Simulation summary

Q: What does LDA + Landauer transport give for the twin boundary in TaN (WC-type, twin plane (32-54)) (remark: the same calculation in r2SCAN missed its lab check on pure metals' clean boundaries; sensitive to the cell, as the crystal has few channels; its magnetic state is unsure)?
A: The specific resistance (resistance × area) is 32.5 fΩ m², the mean electron reflectivity is 57.8 % and the areal Landauer conductance is 0.01781 ×10¹⁵ S/m².

Q: What does LAK + Landauer transport give for the Σ19 (116)[1-10] symmetric tilt grain boundary in fcc Rh (remark: the same calculation in r2SCAN missed its lab check)?
A: The specific resistance (resistance × area) is 0.392 fΩ m².

Task: estimate the r2SCAN + Landauer transport result for the fcc Ag(111) / bcc W(110) junction (listed from the bottom up, matched at 14:15 surface cells, strained by up to 1.6%, close-packed rows parallel) (remark: this method missed its lab check; an idealized interface).
Answer: specific resistance (resistance × area) 3.43 fΩ m², mean electron reflectivity seen from the lower Ag 75.0 %, mean electron reflectivity seen from the upper W 73.7 % and areal Landauer conductance 0.2165 ×10¹⁵ S/m²

Task: estimate the r2SCAN + Landauer transport result for the Σ9 (7 7 10)/(-1 -1 14)[1-10] asymmetric tilt grain boundary in bcc Ta (remark: this method missed its lab check; may include another fault beside the boundary; may depend on the cell's size; may not be converged).
Answer: specific resistance (resistance × area) 1.26 fΩ m², 1 − T̄ for electrons incident from the (7 7 10) grain (T̄ = mean transmission probability) 68.3 %, 1 − T̄ for electrons incident from the (-1 -1 14) grain (T̄ = mean transmission probability) 69.2 % and areal Landauer conductance 0.5446 ×10¹⁵ S/m²

Task: estimate the r2SCAN + Landauer transport result for an hcp Ti bicrystal boundary of symmetric tilt type, GB plane (10-15), tilt axis [1-210] (remark: this method missed its lab check).
Answer: specific resistance (resistance × area) 2.29 fΩ m², mean electron reflectivity 60.9 % and areal Landauer conductance 0.2658 ×10¹⁵ S/m²

Q: What does r2SCAN + Landauer transport give for the fcc Rh(111) / about 10 Å of melt-quenched Ta2N / fcc Rh(111) junction (mean of 3 small samples, listed from the bottom up, close-packed rows parallel, the two leads aligned) (remark: this method missed its lab check on sharp joins of pure metals; a learned potential made the glass; the film has at least partly crystallized; it has moments that may be an artifact)?
A: The specific resistance (resistance × area) is 3.20 fΩ m².